First-principles data

When Rh on In's site in bixbyite In2O3 (space group Ia-3) (in its lowest form at each charge) is calculated with hybrid DFT (HSE06) (remark: not checked against measurements), the formation energy change ΔE_form of the defect in charge state 0 for a -1.5% hydrostatic change in cell volume is -110 meV, the formation energy change ΔE_form of the defect in charge state 0 for a +1.5% hydrostatic change in cell volume is 106 meV, the E_f(ε) − E_f(0) for charge state q = 0, biaxial strain ε = -2% in the (001) plane, most favorable orientation is -150 meV, the E_f(ε) − E_f(0) for charge state q = 0, biaxial strain ε = +2% in the (001) plane, most favorable orientation is 147 meV, the E_form(ε = -1%) − E_form(ε = 0), uniaxial σ ∥ [110], q = 0, lowest-energy orientation is -28 meV and the E_form(ε = +1%) − E_form(ε = 0), uniaxial σ ∥ [110], q = 0, lowest-energy orientation is 24 meV.